Computed values

TaSi₆CGe₆ [R3m]; MACE-MPA-0 (machine-learned potential); isotropic shear modulus μ (Hill approximation): 30.98 GPa; E_VRH: 82.65 GPa; elastic stiffness constant C11: 119.9 GPa; elastic stiffness constant C12: 59.10 GPa; elastic stiffness constant C13: 56.52 GPa; elastic stiffness constant C33: 170.3 GPa
Au₈Li [I4/mmm]; MACE-MPA-0 (machine-learned potential); isotropic shear modulus μ (Hill approximation): 22.44 GPa; E_VRH: 63.34 GPa; elastic stiffness constant C11: 154.3 GPa; elastic stiffness constant C12: 95.32 GPa; elastic stiffness constant C13: 110.0 GPa; elastic stiffness constant C33: 135.9 GPa
ordered Hg₀.₅Cd₀.₅Te [P6₃mc]; Stillinger-Weber (force field); isotropic shear modulus μ (Hill approximation): 17.09 GPa; E_VRH: 45.20 GPa; elastic stiffness constant C11: 66.60 GPa; elastic stiffness constant C12: 31.96 GPa; elastic stiffness constant C13: 28.82 GPa; elastic stiffness constant C33: 69.60 GPa
WPd₂Ni₂ [C2/m]; MACE-MPA-0 (machine-learned potential); isotropic shear modulus μ (Hill approximation): 79.79 GPa; E_VRH: 212.7 GPa; Poisson's ratio (Hill): 0.333; aggregate compressional wave velocity VP: 5.037 km s⁻¹; polycrystalline transverse sound velocity: 2.522 km s⁻¹; elastic Debye temperature θD: 352.8 K